Calculated properties

ordered ZnS0.5Se0.25Te0.25 in #25, under biaxial strain of -3% in the (010) plane, other dimensions fixed / MACE-MPA-0 (machine-learned potential) / ΔE vs. the undeformed cell 18.56 meV atom⁻¹ / mean biaxial stress (tension positive) -4.556 GPa
Ba4OBr6 in #186, ε_[0001] = -0.75%, uniaxial / PET-OMat-S (machine-learned potential) / ΔE vs. the undeformed cell 0.165 meV atom⁻¹ / applied uniaxial stress (σ > 0 for tension) -0.201 GPa
NiAs-type aluminum phosphide in #194, under biaxial strain of +1% in the (0001) plane, other dimensions fixed / GFN1-xTB (tight binding) / ΔE vs. the undeformed cell 2.096 meV atom⁻¹ / mean biaxial stress (tension positive) 1.725 GPa
MgGeN2 (magnesium germanium nitride) in #156, ε_[0001] = +1.6%, uniaxial / PBE / ΔE vs. the undeformed cell 2.130 meV atom⁻¹ / applied uniaxial stress (σ > 0 for tension) 3.807 GPa
ordered Hf0.5Zr0.5O2 in #119, +3% [110]/[001] shear strain / PET-OMat-S (machine-learned potential) / ΔE vs. the undeformed cell 1.148 meV atom⁻¹ / stress in shear 0.789 GPa
Bi2SSeTe, two-dimensional (2D) nanosheet, biaxially strained in plane by +0.75% / r²SCAN / ΔE vs. the undeformed cell 0.909 meV atom⁻¹ / mean in-plane stress (σ_xx + σ_yy)/2 (negative in compression) 0.627 N/m
ordered Hf0.75Ti0.25N in #25, ε_[001] = -1.5%, uniaxial / PBE / ΔE vs. the undeformed cell 3.746 meV atom⁻¹ / applied uniaxial stress (σ > 0 for tension) -7.031 GPa
ordered ZnS0.5Se0.5 in #156, +1.5% (0001) biaxial strain / PBEsol / ΔE vs. the undeformed cell 3.690 meV atom⁻¹ / mean biaxial stress (tension positive) 2.027 GPa
hexagonal lanthanum oxide in #164, ε_[1-100] = -1.5%, uniaxial / MACE-MPA-0 (machine-learned potential) / ΔE vs. the undeformed cell 0.677 meV atom⁻¹ / applied uniaxial stress (σ > 0 for tension) -0.899 GPa
ordered SnS0.5Se1.5 in #156, +1% (0001) biaxial strain / PBE+D3(BJ) / ΔE vs. the undeformed cell 1.795 meV atom⁻¹ / mean biaxial stress (tension positive) 1.139 GPa
hafnium tungsten molybdenum carbide Hf2WMo2C5 in #166, under biaxial strain of -3% in the (0001) plane, other dimensions fixed / PET-OMat-S (machine-learned potential) / ΔE vs. the undeformed cell 45.54 meV atom⁻¹ / mean biaxial stress (tension positive) -23.21 GPa
wurtzite aluminum nitride, +2.25% [0001]/[1-100] shear strain / PBEsol / ΔE vs. the undeformed cell 1.843 meV atom⁻¹ / stress in shear 2.509 GPa
ordered Zr0.25Ti0.75O2 in #115, under biaxial strain of +2.4% in the (001) plane, other dimensions fixed / PET-MAD-S 1.6+D3(BJ) (machine-learned potential) / ΔE vs. the undeformed cell 18.51 meV atom⁻¹ / mean biaxial stress (tension positive) 9.704 GPa
alpha-lithium aluminate in #166, +2.4% (0001) biaxial strain / PET-MAD-S 1.6 (machine-learned potential) / ΔE vs. the undeformed cell 13.70 meV atom⁻¹ / mean biaxial stress (tension positive) 10.97 GPa
In8Te3Se3S2 in Pm, +1% biaxial strain in the (001) plane / PBE+D3(BJ) / ΔE vs. the undeformed cell 1.284 meV atom⁻¹ / mean biaxial stress (tension positive) 0.631 GPa
SiGe in P3m1, +2% uniaxial strain along [0001], other dimensions held / GFN1-xTB (tight binding) / ΔE vs. the undeformed cell 3.983 meV atom⁻¹ / applied uniaxial stress (σ > 0 for tension) 2.710 GPa
SnSi2Ge3 in #156, under uniaxial strain of +2% in the [0001] direction, other dimensions fixed / GFN1-xTB (tight binding) / ΔE vs. the undeformed cell 3.840 meV atom⁻¹ / applied uniaxial stress (σ > 0 for tension) 2.443 GPa
lanthanum rhodium arsenide LaRh2As2 in #129, under biaxial strain of +1.5% in the (001) plane, other dimensions fixed / PET-OMAD-S (machine-learned potential) / ΔE vs. the undeformed cell 7.323 meV atom⁻¹ / mean biaxial stress (tension positive) 3.945 GPa
zirconium tin sulfide ZrSn3S8 in #166, ε_[0001] = -2%, uniaxial / RPBE / ΔE vs. the undeformed cell 2.187 meV atom⁻¹ / applied uniaxial stress (σ > 0 for tension) -1.367 GPa
trigonal tellurium in #154, ε_[1-100] = +1%, uniaxial / SevenNet-0+D3(BJ) (machine-learned potential) (remark: doubtful: this method may have relaxed the cell to another structure than the given one) / ΔE vs. the undeformed cell 0.066 meV atom⁻¹ / applied uniaxial stress (σ > 0 for tension) 0.069 GPa
tantalum niobium titanium carbide Ta2Nb3TiC6 in #6, ε_[010] = -3.6%, uniaxial / PET-OMat-S (machine-learned potential) / ΔE vs. the undeformed cell 18.82 meV atom⁻¹ / applied uniaxial stress (σ > 0 for tension) -15.55 GPa
alpha-silicon nitride, ε_[1-100] = -3%, uniaxial / GFN1-xTB (tight binding) (remark: doubtful: it includes the strain energy of another functional's geometry) / ΔE vs. the undeformed cell 25.09 meV atom⁻¹
α-quartz SiO2 in P3221, +1.6% biaxial strain in the (0001) plane / PBE / ΔE vs. the undeformed cell 1.203 meV atom⁻¹ / mean biaxial stress (tension positive) 1.236 GPa
ScSi2TaO8 in #119, -0.75% (110) biaxial strain / PBEsol / ΔE vs. the undeformed cell 1.397 meV atom⁻¹ / mean biaxial stress (tension positive) -2.639 GPa